Computed values

We ran PBE on tetragonal Li7TlSe2 (I4/mmm) and found that its D_calc is 3.70 g/cc, its energy relative to competing phases is 31 meV per atom, its E_coh is 2.68 eV per atom and its DOS at the Fermi level is 0.08 per eV per atom. When Re2Zn (P63/mmc) is calculated with r²SCAN, the average volume per atom is 14.5 Å³ per atom. We ran r²SCAN+rVV10 on BaPb2S3 (Pmmn) and found that its effective hole mass mh* along the direction of largest mass is 0.63 m0, its energy separation to the next band at the valence band maximum is 0.14 eV, its smallest vertical gap to the next band up among states near the conduction band edge is 0.00 eV, its minimum VB1–VB2 splitting over states near the VBM is 0.00 eV, its energy of the lowest opposite-spin conduction state above the conduction band minimum is 0.00 eV and its absolute VBM offset between spin channels is 0.00 eV. We ran r²SCAN+rVV10 on trigonal ZrTi2S6 (P-31m) and found that its calculated electronic band gap is 0.51 eV. We ran PBEsol, Reuss's bound at 300 K on hexagonal SrAlSi (P-6m2) and found that its BR (300 K, PBEsol) is 49.1 GPa. We ran optB86b-vdW on monoclinic ZnIn2Se2S2 (C2) and found that its magnetic moment per atom is 0.00 Bohr magnetons per atom. We ran r²SCAN+D4 on cubic Si(CN2)2 (Pn-3m) and found that its magnetic moment per atom is 0.00 Bohr magnetons per atom. When tetragonal CdIn2 (I4/mmm) (wavelength: 4000, thickness: 10) is calculated with r²SCAN, from the optical spectrum, the intraband plasma energy ħω_p is 10.20 eV. We ran r²SCAN on KLi2ThP2 (R-3m) and found that its D_calc is 3.82 g/cc, its energy relative to competing phases is 47 meV per atom, its E_coh is 3.76 eV per atom and its DOS at the Fermi level is 0.38 per eV per atom. When CdCN2 (R-3m) is calculated with r²SCAN, averaged at 300 K, the average effective mass of holes is 0.845 m0. When Tc3B4C (P-6m2) is calculated with r²SCAN, the magnetic moment per atom is 0.00 Bohr magnetons per atom. When LaPt3 (Pm-3m) is calculated with r²SCAN+rVV10, the magnetic moment per atom is 0.00 Bohr magnetons per atom.